IrCoLuGe2 in No. 119, on the lattice of LaCoIrGe2
functional: r²SCAN-L
density of states N(E) averaged over approximately EF ± 0.2 eV: 0.475 states/eV per atom

Hf2In2N in R-3m
functional: TM
density of states N(E) averaged over approximately EF ± 0.2 eV: 0.373 states/eV per atom

In3AsSb2 in P3m1
functional: TASK
density of states N(E) averaged over approximately EF ± 0.2 eV: 0.020 states/eV per atom

HfV3CN3 in No. 107
functional: HSE06
density of states N(E) averaged over approximately EF ± 0.2 eV: 0.530 states/eV per atom

L12 AlPt3, +1.6% biaxial strain in the (110) plane, other dimensions held
functional: r²SCAN+SOC
density of states N(E) averaged over approximately EF ± 0.2 eV: 0.642 states/eV per atom
average band velocity magnitude at EF: 3.538 10⁵ m/s
energy relative to the unstrained structure: 12.62 meV atom⁻¹
mean in-plane stress (negative in compression): 8.235 GPa

YNiAl2 in Cmcm
functional: LDA
remark: doubtful: the average over energy may be far from the value at the Fermi level itself, and can even change the other way
density of states N(E) averaged over approximately EF ± 0.2 eV: 0.481 states/eV per atom

PbGe7 in No. 115
functional: optB86b-vdW
density of states N(E) averaged over approximately EF ± 0.2 eV: 0.129 states/eV per atom

Cu2NiMo in No. 99
functional: r2SCAN
remark: doubtful: the average over energy may be far from the value at the Fermi level itself, and can even change the other way
density of states N(E) averaged over approximately EF ± 0.2 eV: 0.663 states/eV per atom

TiMoAlN in P-6m2
functional: MS2
density of states N(E) averaged over approximately EF ± 0.2 eV: 0.504 states/eV per atom

Ga3InBa in No. 119
functional: rev-vdW-DF2
density of states N(E) averaged over approximately EF ± 0.2 eV: 0.261 states/eV per atom

PdTi2Sb3 in No. 115
functional: HSE06
density of states N(E) averaged over approximately EF ± 0.2 eV: 0.461 states/eV per atom

YZrAl4 in F-43m
functional: PBEsol+SOC
density of states N(E) averaged over approximately EF ± 0.2 eV: 0.370 states/eV per atom

LaNi2P2 in I4/mmm, at 7.5 GPa
functional: r2SCAN
density of states N(E) averaged over approximately EF ± 0.2 eV: 0.348 states/eV per atom
directionally averaged bare plasma frequency: 4.170 eV
Drude plasma frequency for light polarized in the basal plane: 3.960 eV
free-carrier plasma energy in the c direction: 4.562 eV
direction-averaged ρλ: 14.87 10⁻¹⁶ Ω m²
ρλ perpendicular to the c-axis: 16.59 10⁻¹⁶ Ω m²

CuPdSr2 in No. 160
functional: PBEsol
density of states N(E) averaged over approximately EF ± 0.2 eV: 0.650 states/eV per atom
average band velocity magnitude at EF: 4.608 10⁵ m/s

WSTe in No. 12
functional: r²SCAN+rVV10
density of states N(E) averaged over approximately EF ± 0.2 eV: 0.311 states/eV per atom

Y2AgGe in Amm2, on the lattice of Y2AgSi
functional: WC
density of states N(E) averaged over approximately EF ± 0.2 eV: 0.728 states/eV per atom
average band velocity magnitude at EF: 2.652 10⁵ m/s

NiBa2Ge in No. 160, on the lattice of Ba2PdGe
functional: PBEsol
density of states N(E) averaged over approximately EF ± 0.2 eV: 0.849 states/eV per atom
average band velocity magnitude at EF: 2.227 10⁵ m/s
directionally averaged bare plasma frequency: 1.844 eV
Drude plasma frequency for light polarized in the basal plane: 2.199 eV
free-carrier plasma energy in the c direction: 0.730 eV
direction-averaged ρλ: 55.11 10⁻¹⁶ Ω m²

NiPt2Ba in No. 166, on the lattice of BaIr2Ni
functional: HSE06
density of states N(E) averaged over approximately EF ± 0.2 eV: 0.533 states/eV per atom
average band velocity magnitude at EF: 6.311 10⁵ m/s

Ru in No. 166
functional: rMGGAC
density of states N(E) averaged over approximately EF ± 0.2 eV: 0.873 states/eV per atom
average band velocity magnitude at EF: 5.477 10⁵ m/s

AuBaGe in No. 194
functional: LDA
density of states N(E) averaged over approximately EF ± 0.2 eV: 0.819 states/eV per atom

IrB in No. 194
functional: WC
density of states N(E) averaged over approximately EF ± 0.2 eV: 0.146 states/eV per atom

Ti3C2 in No. 164
functional: vdW-DF3-opt2
density of states N(E) averaged over approximately EF ± 0.2 eV: 0.648 states/eV per atom

Zr4Lu in No. 87, on the lattice of ScZr4
functional: PBEsol
density of states N(E) averaged over approximately EF ± 0.2 eV: 1.390 states/eV per atom
directionally averaged bare plasma frequency: 5.001 eV
Drude plasma frequency for light polarized in the basal plane: 5.001 eV
direction-averaged ρλ: 8.130 10⁻¹⁶ Ω m²
ρλ perpendicular to the c-axis: 8.262 10⁻¹⁶ Ω m²

BaRh2As2 in I4/mmm, on the lattice of BaRh2P2
functional: PBEsol
density of states N(E) averaged over approximately EF ± 0.2 eV: 0.522 states/eV per atom

TiGa3InSb5 in No. 160, on the lattice of InGa3AlSb5
functional: TASK
density of states N(E) averaged over approximately EF ± 0.2 eV: 0.203 states/eV per atom
near-EF spin polarization: 96.74 %
maximum atom-resolved spin moment: 1.069 Bohr magnetons

AgCuIn in I4mm, -4.5% biaxial strain in the (100) plane, other dimensions held
functional: WC
density of states N(E) averaged over approximately EF ± 0.2 eV: 0.228 states/eV per atom
average band velocity magnitude at EF: 12.20 10⁵ m/s
energy relative to the unstrained structure: 53.34 meV atom⁻¹
mean in-plane stress (negative in compression): -12.80 GPa

V6CO2 in P-31m
functional: PBEsol
density of states N(E) averaged over approximately EF ± 0.2 eV: 0.783 states/eV per atom
Voigt–Reuss–Hill shear modulus: 103.2 GPa
Hill-averaged Young's modulus: 273.1 GPa
C11: 374.9 GPa
C12: 183.7 GPa
C13: 205.5 GPa

IrBaGeO6 in No. 149
functional: rev-vdW-DF2
remark: not the ground state
density of states N(E) averaged over approximately EF ± 0.2 eV: 0.608 states/eV per atom
near-EF spin polarization: 33.11 %
maximum atom-resolved spin moment: 1.035 Bohr magnetons

Ru3Nb2Mg in No. 123
functional: HSE06
remark: doubtful: the average over energy may be far from the value at the Fermi level itself, and can even change the other way
density of states N(E) averaged over approximately EF ± 0.2 eV: 0.158 states/eV per atom

WTaCN in No. 6
functional: mTASK
density of states N(E) averaged over approximately EF ± 0.2 eV: 0.053 states/eV per atom

Pt3Se4Te2 in P3m1, +1.6% uniaxial strain along [11-20], other dimensions held
functional: rVV10
density of states N(E) averaged over approximately EF ± 0.2 eV: 0.358 states/eV per atom
energy relative to the unstrained structure: 2.710 meV atom⁻¹
uniaxial tensile stress (negative in compression): 2.309 GPa

In3BN2P2 in No. 6
functional: rSCAN
density of states N(E) averaged over approximately EF ± 0.2 eV: 0.061 states/eV per atom